Computed values

- free-standing ZrO₂ slab (parent phase: monoclinic P21/c, orientation: (010), cation layers: 6), surface loading of 4 H₂O for every 27 Å² of each face: one-shot HSE06 on r2SCAN+rVV10 orbitals and geometries (remark: this method missed its lab check; some molecules are loosely bound and turn easily; sensitive to the arrangement of H; the k-mesh can miss a band edge) IP (bulk VBM, average of both sides) 7.59 eV
- free-standing HfO₂ slab (parent phase: monoclinic P21/c, orientation: (001), cation layers: 4), pristine surface: one-shot HSE06 on r2SCAN+rVV10 orbitals and geometries (remark: this method missed its lab check; the k-mesh can miss a band edge) IP (bulk VBM, average of both sides) 8.54 eV
- a free-standing (001) film of 6 cation layers cut from polar orthorhombic (Pca21) Hf0.5Zr0.5O2, polar axis c, Hf and Zr in alternate planes, 1×2 cell, with 2 × (OH⁻ added on the positive face and H⁺ added on the negative face), doped with 2 N for O and 1 O vacancy per 53 Å² cell, dopants in the outermost cation layer at the polarization's negative face: one-shot HSE06 on r2SCAN+rVV10 orbitals and geometries (remark: not checked against measurements; includes a lasting rearrangement of the host; sensitive to the arrangement of H; the k-mesh can miss a band edge) ionization potential of the positively poled surface 7.14 eV, ionization energy of the negative polar surface 7.23 eV, electron affinity χ of the positively poled surface 2.24 eV, P− surface electron affinity 2.33 eV, calculated Eg (counting any surface states) 4.90 eV